## tetragonal La$_4$Mg (No. 139)
r²SCAN results
field gradient's asymmetry (Mg): 0.00

## orthorhombic Bi$_2$ScIrO$_8$ (No. 65)
r²SCAN results
field gradient's asymmetry (Bi): 0.00

## orthorhombic LaMg$_4$Pt (No. 51)
r²SCAN results
field gradient's asymmetry (La): 0.12
field gradient Vzz (Pt): 11.8 ×10²¹ V/m²
field gradient's asymmetry (Pt): 0.78

## orthorhombic LaPdPt$_2$Ga$_2$ (No. 65)
r²SCAN results
field gradient's asymmetry (La): 0.59

## tetragonal La$_2$Pt$_4$AuP$_3$ (No. 115)
r²SCAN results
field gradient's asymmetry (La): 0.11
field gradient Vzz (Au): 7.60 ×10²¹ V/m²
field gradient's asymmetry (Au): 0.00

## trigonal Ba$_6$AgP (No. 163)
r²SCAN results
field gradient's asymmetry (Ba): 0.22
field gradient Vzz (Ag): 0.02 ×10²¹ V/m²
field gradient Vzz (P): -0.45 ×10²¹ V/m²

## Sc3Pd2Au2 (C2/m)
r²SCAN results
field gradient's asymmetry (Pd): 0.09
field gradient Vzz (Au): -9.67 ×10²¹ V/m²
field gradient's asymmetry (Au): 0.70

## orthorhombic Y$_3$RuPt$_2$In$_2$Sn (No. 38)
r²SCAN results
field gradient's asymmetry (Ru): 0.05
field gradient Vzz (Pt): 41.3 ×10²¹ V/m²
field gradient's asymmetry (Pt): 0.09

## monoclinic NiPd$_2$Pt (No. 12)
r²SCAN results
field gradient's asymmetry (Pd): 0.08

## triclinic Pd$_5$Ag$_2$Au$_2$ (No. 2)
r²SCAN results
field gradient's asymmetry (Ag): 0.17
field gradient Vzz (Au): -1.92 ×10²¹ V/m²
field gradient's asymmetry (Au): 0.67
quadrupole coupling size (Au): 25.5 MHz
highest NQR line (Au): 13.6 MHz

## rhombohedral Ba$_2$Ni$_2$Ge (No. 166)
r²SCAN+rVV10 results
field gradient's asymmetry (Ba): 0.00
field gradient's asymmetry (Ge): 0.00

## double perovskite LiPr$_2$OsO$_6$
r²SCAN results
field gradient's asymmetry (Li): 0.30
field gradient Vzz (Os): 2.59 ×10²¹ V/m²
field gradient's asymmetry (Os): 0.87